Simulation summary

Q: What does PBE0-D3(BJ) on r2SCAN+rVV10 geometries give for the reaction B-O + H2S → B-SH + H-O of one molecule with one B-O bond in borophosphosilicate glass (Si28B6P4O75, B:P:Si = 3:2:14) (at a single typical bond 1.38 Å long, where the attacked boron has 3 B–O bonds and the leaving oxygen has 1 O–B and 1 O–P bonds 142° apart) (remark: barely checked against measurements; the glass is a bond-switching model; probably about 0.2 eV too low, to judge by coupled cluster on molecules)?
A: The reaction barrier measured from the free molecule and the empty glass is 1.85 eV and the activation energy relative to the molecule's lowest-energy state next to the bond is 1.99 eV.

Task: estimate the harmonic transition-state theory on RPBE//rev-vdW-DF2 result for dissociation of adsorbed SiH3CH3 into adsorbed CH3 and SiH3 on the Si-terminated (111) surface of C54 TiSi2 carrying 17.6 Ti atoms per nm² (surface cell area 1.36 nm²) (remark: the program warned about an electronic state; an adsorbed state may be short-lived; it may split as it lands; the barrier may be far too high, as the path may not begin at the reactant's lowest pose; the path may rise further; only an estimate, as no saddle converged; further bonds break past the saddle).
Answer: decadic logarithm of the forward rate coefficient in s⁻¹ at 200 °C -2.3, decadic logarithm of the forward rate coefficient in s⁻¹ at 300 °C 0.6 and decadic logarithm of the forward rate coefficient in s⁻¹ at 400 °C 2.6